Calculated properties

Zr2AlN in P63/mmc, (10-10) facet, slab: large by r2SCAN → adsorption energy of H by r2SCAN -0.98 eV
HoTaN2 in Pnma by r2SCAN → adsorption energy of H by r2SCAN -1.20 eV
LuRh in Pm-3m, (110) facet by r2SCAN → adsorption energy of H by r2SCAN -0.95 eV, adsorption energy of S by r2SCAN -2.585 eV, adsorption energy of H less that of S by r2SCAN 1.64 eV
FeCo3Ni3 in R3m, (0001) facet, slab: large by r2SCAN → adsorption energy of H by r2SCAN -0.57 eV, adsorption energy of CO by r2SCAN -1.871 eV, adsorption energy of H less that of CO by r2SCAN 1.31 eV
Mo2MnB2 in P4/mbm, (201) facet by r2SCAN → adsorption energy of H by r2SCAN -0.87 eV, adsorption energy of N by r2SCAN -1.38 eV, adsorption energy of H less that of N by r2SCAN 0.517 eV
CoNb4S8 in P63/mmc, (0001) surface by r2SCAN → adsorption energy of H by r2SCAN 0.07 eV, adsorption energy of OH by r2SCAN -0.329 eV, adsorption energy of H less that of OH by r2SCAN 0.40 eV
Hg2SeS in P-4m2, (110) facet by r2SCAN → adsorption energy of H by r2SCAN 0.98 eV
Zr5Co4Ni in P4/mmm, (001) surface by r2SCAN → adsorption energy of H by r2SCAN -0.83 eV, adsorption energy of O by r2SCAN -3.21 eV, adsorption energy of H less that of O by r2SCAN 2.38 eV
Zr3Al in Pm-3m by r2SCAN → adsorption energy of H by r2SCAN -1.16 eV
CaNi in R-3m, (0001) facet by r2SCAN → adsorption energy of H by r2SCAN -0.609 eV, adsorption energy of CO by r2SCAN -0.94 eV, adsorption energy of H less that of CO by r2SCAN 0.33 eV
rock-salt LaS in Fm-3m, (100) surface by r2SCAN → adsorption energy of H by r2SCAN 0.12 eV
Nb6RhAu in Pm-3 by r2SCAN (remark: −1.24 eV and −0.90 eV on other faces) → adsorption energy of H by r2SCAN -1.15 eV